Calculated properties

URbO₃Cl (P2₁/m, No. 11) (at a temperature of 300 K) was studied in r²SCAN, where its frequency below which heat is carried in 100 nm grains (50%) equals 72 cm-1 and its frequency below which heat is carried in 100 nm grains (90%) equals 503 cm-1.
Cr₄ZnCuS₈ (F4̄3m, No. 216) was studied in r²SCAN, where its mean on site force constant (Cu) equals 85 N/m, its mean on site force constant (Zn) equals 110 N/m, its mean on site force constant (Cr) equals 171 N/m and its mean on site force constant (S) equals 150 N/m.